First-principles data

HSE06 predicts that Cs4LiNi5S8 (P1) (middle pair) has a calculated energy separation between the highest filled and lowest empty states of 1.375 eV, a total spin magnetic moment of the cell of 2 μ_B and a largest atomic spin magnetic moment of 0.904 μ_B. LDA gives a neutral Ca vacancy in Ca3GeN3 (R-3) (28-atom cell) a calculated energy separation between the highest filled and lowest empty states of 0.330 eV. HSE06 predicts that zirconium at the tantalum position (Zr_Ta) in tantalum diarsenide (C2/m, no. 12) (Zr doping level: 16.7%) has a calculated energy separation between the highest filled and lowest empty states of 0.000 eV. r2SCAN predicts that the neutral tantalum vacancy (V_Ta) (next to 6 P) in TaNb2AsP2 (Imm2, no. 44) (48-site supercell) has a calculated energy separation between the highest filled and lowest empty states of 0.000 eV. DD-PBE0 gives gold at the scandium position (Au_Sc) (site 1 of 2) in Y3ScO6 (R-3, no. 148) (site fraction 1/4) a calculated energy separation between the highest filled and lowest empty states of 3.265 eV, a total spin magnetic moment of the cell of 2 μ_B and a largest atomic spin magnetic moment of 0.947 μ_B. mBEEF predicts that the neutral silver vacancy (V_Ag) in PdAg2F5 (P-1, no. 2) (32-site supercell) has a calculated energy separation between the highest filled and lowest empty states of 0.000 eV. DSH predicts that hafnium at the scandium position (Hf_Sc) in ScSi2TaO8 (I-4, no. 82) (site fraction 1/4) has a calculated energy separation between the highest filled and lowest empty states of 0.000 eV, a total spin magnetic moment of the cell of 1 μ_B and a largest atomic spin magnetic moment of 0.137 μ_B. SOGGA11 predicts that mercury at the indium position (Hg_In) (site 2 of 4) in In7AsSb6 (I-4m2, no. 119) (site fraction 1/14) has a calculated energy separation between the highest filled and lowest empty states of 0.000 eV. MS0 gives a neutral tellurium interstitial (Te_i) in TiMoSTe3 (P3m1, no. 156) (54-site supercell) a calculated energy separation between the highest filled and lowest empty states of 0.112 eV. r2SCAN predicts that Se substituting for As in In4NP2As (Pm) (1 in 4) has a calculated energy separation between the highest filled and lowest empty states of 0.000 eV. HSE06 predicts that rhenium at the tantalum position (Re_Ta) in fergusonite gadolinium tantalate (C2/c, no. 15) (Re doping level: 12.5%) has a calculated energy separation between the highest filled and lowest empty states of 2.525 eV, a total spin magnetic moment of the cell of 58 μ_B and a largest atomic spin magnetic moment of 6.947 μ_B. AM05 predicts that a neutral Sb vacancy (site 5 of 7) in InGa6Sb7 (P1) (28-atom cell) has a calculated energy separation between the highest filled and lowest empty states of 0.000 eV. HSE06 gives a neutral La vacancy in La2ZnCrO6 (R-3) (40-atom cell) a calculated energy separation between the highest filled and lowest empty states of 1.727 eV, a total spin magnetic moment of the cell of 5 μ_B and a largest atomic spin magnetic moment of 1.969 μ_B. DD-PBE0 predicts that Ca substituting for Ti in ramsdellite TiO2 (Pnma) (12.5% Ca) has a calculated energy separation between the highest filled and lowest empty states of 2.110 eV, a total spin magnetic moment of the cell of 2 μ_B and a largest atomic spin magnetic moment of 0.732 μ_B. HSE06 gives a neutral Ir vacancy in Ir3In7 (Im-3m) (40-atom cell) a calculated energy separation between the highest filled and lowest empty states of 0.000 eV. HSE06 predicts that Au substituting for As (6-fold site) in α-As2Te3 (C2/m) (1 in 12) has a calculated energy separation between the highest filled and lowest empty states of 0.076 eV.